Task: estimate the DFT (r2SCAN) result for As₄Cu₂Mg₂Sr₃ (P3̄m1).
Answer: effective LO phonon energy ħω_LO 25 meV

Task: estimate the DFT (r2SCAN) result for BeMgP₄Sn₂ (I4̄).
Answer: minimum Be–P interatomic distance 2.22 Å, minimum Mg–P interatomic distance 2.51 Å and minimum Sn–P interatomic distance 2.51 Å